Calculated properties

gas-phase abstraction MoH2(EtCp)2 + H → MoH2(cyclo[C(CHCH3)CHCHCHCH])(EtCp) + H2; ωB97X-D3(BJ); entropy change of the reaction at 298 K and 1 bar: 26.8 J/(mol K); zero-point energy correction to the reaction enthalpy: -11.4 kJ mol⁻¹
amorphous In-Ga-Zn-O (In:Ga:Zn = 3:1:2), nearest metal to an H on metal at interstitial H (charge -1); LAK ΔSCF on r2SCAN geometries (remark: not checked against measurements; a learned potential made the glass; some sites include a lasting rearrangement of the glass; most sites probably have a lower form); In 3d binding energy shift scatter (1σ, 10 sites where the selected atom is In): 0.20 eV
gaseous ZrCl3(NC4H8), name: trichloro(pyrrolidino)zirconium; G0W0@ωB97X-D3(BJ)//ωB97X-D3(BJ) (remark: not checked against measurements); electron binding energy of occupied level 19, numbered downward from the highest with degenerate levels taken together: 24.2 eV; electron binding energy of occupied level 20, numbered downward from the highest with degenerate levels taken together: 28.4 eV; electron binding energy of occupied level 21, numbered downward from the highest with degenerate levels taken together: 38.0 eV
SrF2(111) facet, reaction Sr(HCOO)* + F* + HCOOH(g) → Sr(HCOO)2* + HF(g) at a top Sr atom (originally bonded to 7 F), 1.29 nm² supercell; rev-vdW-DF2//r2SCAN+rVV10 (remark: not checked against measurements); reaction energy ΔE for taking up the ligand: 0.19 eV
ordered Hf0.5Zr0.5O2 (Pc), N_O-La_Zr associate, polar orthorhombic phase, Hf and Zr in alternate (001) planes, charge 0, on the O site with 2 Zr at 2.04 to 2.16 Å and 1 Hf at 2.13 Å, atom: O with 2 Hf at 2.10 to 2.20 Å, 1 Zr at 2.18 Å and 1 La at 2.49 Å, 2.5 Å from the defect; r2SCAN ΔSCF (remark: such values missed their lab check); O 1s core-level shift relative to the same site in the perfect crystal: -0.39 eV; O 1s core-level binding energy shift relative to the average over O sites in the perfect crystal: -0.17 eV; O 1s initial-state CLS vs. the equivalent site in defect-free bulk: -0.37 eV; final-state contribution to the O 1s core-level shift relative to the same site in the perfect crystal: -0.02 eV
amorphous In-Zn mixed oxide with a molar In-to-Zn ratio of 1:1, O atom (bonded to 1 In and 3 Zn; 3.87 Å from the defect) at an O vacancy (charge 0; the missing O was bonded to 1 In and 3 Zn; nearest metals In at 1.5 Å, Zn at 1.9 Å, Zn at 2.2 Å, Zn at 2.9 Å and Zn at 3.3 Å); HSE06 on r2SCAN geometries (remark: such values missed their lab check; a learned potential made the glass; the sign means little, as η is near 1); electric quadrupole coupling constant C_Q of the O-17 nucleus: 3.05 MHz
a bilayer of SnSSe (Se-Sn-S from the bottom) on PtSe2 with its upper layer shifted 5/12 of the cell's long diagonal from AbC CaB stacking, sites lettered from the bottom, anions in capitals, strained to a common lattice, AbC AbC is at 1/3; r2SCAN+rVV10 (remark: not checked against measurements); energy difference ΔE from the AbC AbC configuration: 9.68 meV per unit cell; spacing of the atomic planes bounding the van der Waals gap: 3.156 Å; potential step ΔV (upper minus lower vacuum): -178.7 mV
GaN (P63mc), cleavage through a sheet of Y on Ga sites in the (10-10) plane, wurtzite structure, 1.51 Y per nm² or 1 per 4 primitive cells of the plane, neutral cell, cut between atomic planes 1.84 Å apart, with Ga and N outermost on both sides, with Y in the crystal before cleaving; r²SCAN; Y Bader charge: 2.00 e; d_min(Y-N): 2.183 Å; expansion perpendicular to the sheet: 0.11 Å